Simulation summary

Task: estimate the r2SCAN on HSE06 geometries result for As on N's site next to Fe on Ga's site in wurtzite GaN (space group P63mc) (charge +2, spin 5/2, about Cs symmetry) (remark: a state with opposed spins is lower; not HSE06's ground state; not a gapped ground state in this method).
Answer: summed spin population Σρ(As) 0.14 electrons, summed spin population Σρ(Fe) 3.43 electrons, summed spin population Σρ(Ga) 0.16 electrons and summed spin population Σρ(N) 1.27 electrons

Task: estimate the r2SCAN+rVV10 result for the etch step *Al + *NH2 + HF(g) → *Al-F + NH3(g) (HF turning NH2 into NH3; once the site has reacted with 1 HF) on AlN(10-10) surface with one terminal Al-F bond per top-layer Al and one terminal N-H bond per top-layer N (0.93 nm² cell).
Answer: slab HOMO energy vs. vacuum before the reaction step -8.25 eV, slab LUMO energy vs. vacuum before the reaction step -3.05 eV, slab HOMO energy vs. vacuum after reaction, with any gas-phase product removed -9.04 eV and vacuum-aligned lowest unoccupied level of the product slab, free of gaseous products -3.78 eV